Computed values

gallium zinc oxide (amorphous, 2 Ga per 1 Zn), Zn atom (neighbours O at 2.01, 2.02 and 2.26 Å; H at 1.66 Å; nearest metal Ga at 2.85 Å; 1.66 Å from the defect) at an O vacancy holding one H (charge 0; as H on metal; the missing O was bonded to 2 Ga and 2 Zn; nearest metals Zn at 1.9 Å, Ga at 2.0 Å, Zn at 2.4 Å, Ga at 2.4 Å and Zn at 3.4 Å) | LAK on r²SCAN geometries (remark: a learned potential made the glass; it may ionize in a larger cell; this form is never the stable one in HSE06) | s-like net spin within the atom's PAW radius: 0.006 electrons | p-orbital spin population in the atom's PAW sphere: 0.017 electrons | spin-up minus spin-down d occupation in the atom's PAW sphere: 0.014 electrons
gallium zinc oxide (amorphous, 1 Ga per 2 Zn), O atom (neighbours Zn at 1.92 Å (which has 4 O), Zn at 1.97 Å (3 O), Zn at 1.99 Å (4 O), Zn at 2.01 Å (4 O); 3.24 Å from the defect) at an O vacancy holding one H (charge 0; as H on metal; the missing O was bonded to 1 Ga and 3 Zn; nearest metals Ga at 1.7 Å, Zn at 2.0 Å, Zn at 2.8 Å, Zn at 3.1 Å and Ga at 3.5 Å) | r2SCAN (remark: a learned potential made the glass; the structure isn't a minimum in HSE06; it may ionize in a larger cell; this form is never the stable one in HSE06) | s-like net spin within the atom's PAW radius: 0.007 electrons | p-orbital spin population in the atom's PAW sphere: 0.022 electrons